LaCuSb2O7Cl [P4/mmm] / MS0 / net magnetic moment: 0.00 μB/atom
RuTiTaO6 [P4_2nm, tetragonal], -0.5% (001) biaxial strain / PBEsol / net magnetic moment: 0.11 μB/atom
Fe3Co3Ni [Fmm2, orthorhombic] / r2SCAN / net magnetic moment: 2.10 μB/atom
Fe2Co7Pt3 [Cm] / HSE12s / net magnetic moment: 1.83 μB/atom
Ca3HfMn2O9 [P-3m1, trigonal], with the lattice vectors of Sr3HfMn2O9 / rSCAN / net magnetic moment: 0.00 μB/atom
PuRh2Si2 [I4/mmm], +2% biaxial strain in the (100) plane / PBEsol (remark: not the ground state) / net magnetic moment: 1.07 μB/atom
VCo6Ge6 [P6/mmm, hexagonal] / PBEsol / net magnetic moment: 0.09 μB/atom
Hf2ZrVSe8 [C2/m, monoclinic] / rev-vdW-DF2 / net magnetic moment: 0.10 μB/atom
BiNi2GaO6 [R3, rhombohedral], -1.2% (11-20) biaxial strain / PBEsol / net magnetic moment: 0.19 μB/atom
Fe2Pt3Pd7 [C2/m, monoclinic], under +3.6% shear between [010] and [100] / r2SCAN / net magnetic moment: 0.82 μB/atom
Sr3Ru2O7 [I4/mmm], -2% biaxial strain in the (110) plane / PBEsol / net magnetic moment: 0.31 μB/atom
RuCo2NiAl4 [P4/mmm] / HSE03 / net magnetic moment: 0.21 μB/atom
MnAl [Pm-3m, cubic] / LDA / net magnetic moment: 0.88 μB/atom
MnSbS2Br [C2/m, monoclinic], -3% (001) biaxial strain / LDA / net magnetic moment: 1.00 μB/atom
RbVS2O8 [C2/m, monoclinic], with the lattice vectors of KVS2O8 / r2SCAN / net magnetic moment: 0.17 μB/atom
ScTi2FeO6 [R3, rhombohedral] / WC / net magnetic moment: 0.30 μB/atom
Ce2NOCl [P3m1, trigonal] / PBEsol+U / net magnetic moment: 0.40 μB/atom
MgRh4CoGa2 [P4/mmm, tetragonal] / r2SCAN (remark: doubtful: the run may have ended in a false, metastable or unconverged electronic or spin state) / net magnetic moment: 0.41 μB/atom
CoIr2Ni3GeSi5 [Pmm2, orthorhombic] / r2SCAN / net magnetic moment: 0.05 μB/atom
Cd2FeHgTe4 [Pmm2, orthorhombic], +2.25% uniaxial strain parallel to [010] / AM05 / net magnetic moment: 0.00 μB/atom
Fe3CoPd4 [P4/mmm, tetragonal] / PBEsol / net magnetic moment: 1.49 μB/atom
Co7Ge [Fm-3m, cubic] / WC / net magnetic moment: 1.23 μB/atom
La2Ni3MnGe4 [P-4m2, tetragonal] / AM05 / net magnetic moment: 0.28 μB/atom
TiRhCoPb [F-43m, cubic] / WC (remark: not the ground state) / net magnetic moment: 0.43 μB/atom
LiMnI4 [P2/m, monoclinic] / HSEsol / net magnetic moment: 0.67 μB/atom
Ti3VS3Se5 [P3m1, trigonal], +3% uniaxial deformation along [1-100], cell otherwise fixed / r2SCAN+D3(BJ) / net magnetic moment: 0.09 μB/atom
Co4PtNi4 [I4/mmm, tetragonal], +2.4% uniaxial strain parallel to [100] / r2SCAN / net magnetic moment: 1.19 μB/atom
RuAl4Ni5 [P3m1, trigonal], with the lattice vectors of RuCo4Ni5 / r2SCAN / net magnetic moment: 0.25 μB/atom
CaFeOTe [P2_1/m, monoclinic], +2% (001) biaxial strain / SCAN / net magnetic moment: 0.00 μB/atom
ErTeBr [Pmmn, orthorhombic], with the lattice vectors of ErSeBr / r2SCAN+D3(BJ) / net magnetic moment: 0.99 μB/atom
Ti3CoS6 [R3, rhombohedral], R3-ordered, unlike-pair fraction 50% / HSE06 / net magnetic moment: 0.20 μB/atom; vs measured: Ti3CoS6 (phase not stated): saturation moment per atom = 0.05 μB (saturation moment, per intercalated metal atom)
VTl2F4 [I4/mmm] / BEEF-vdW / net magnetic moment: 0.43 μB/atom